{"formula": "ZrCuGe", "sg": "P4/nmm", "xc": "hybrid DFT (HSE06)", "mean density of states in a window of roughly ±0.2 eV centred on EF [states/eV per atom]": 0.320}
{"formula": "GaAl4N2P3", "sg": "I-4m2", "xc": "MACE-MPA-0+D3(BJ) (machine-learned potential)", "formation energy from the elements [eV per atom]": -0.7}
{"formula": "MgCd3SeTe3", "sg": "R3m", "case": "neutral tellurium-site vacancy (site 3 of 3), 32-atom cell, from the pure elements", "xc": "DFT (PBEsol)", "formation energy E_f [eV]": 2.6}
{"formula": "RhCoCuAl3", "sg": "Amm2", "xc": "PET-OMat-S (machine-learned potential)", "lowest optical phonon frequency at Γ (imaginary shown as negative) [cm⁻¹]": 78.48}
{"formula": "Be2Zn4SSe5", "sg": "P3m1", "case": "neutral sulfur on the selenium site (site 5 of 5), 48-atom cell, from the pure elements", "xc": "PET-MAD-S 1.6 (machine-learned potential)", "formation energy E_f [eV]": -0.2}
{"formula": "MgRuNiGa", "sg": "F-43m", "case": "neutral magnesium on the gallium site, 32-atom cell, from the pure elements", "xc": "MACE-MPA-0 (machine-learned potential)", "formation energy E_f [eV]": 1.0}
{"formula": "In4GaAl3N8", "sg": "Cm", "case": "neutral nitrogen-site vacancy (site 6 of 8), 32-atom cell", "xc": "DFT (LDA)", "remark": "doubtful", "cell spin magnetic moment [μ_B]": 0.132, "highest spin magnetic moment among all atomic sites [μ_B]": 0.033}
{"formula": "ZnGaNO", "sg": "Pca2_1", "case": "substitutional arsenic impurity at the nitrogen site, 1 in 8", "xc": "DFT (LDA)", "remark": "doubtful: it includes the strain energy of another functional's geometry", "substitution energy [eV]": 2.8}